Simulation summary

Task: estimate the rev-vdW-DF2 result for Ba$_{3}$Cu$_{3}$Si$_{2}$ (Cmcm).
Answer: magnetization M 0.00 Bohr magnetons per atom

Q: What does hybrid DFT (HSE06) give for SrCa4O5 (C2/m)?
A: The magnetization M is 0.00 Bohr magnetons per atom.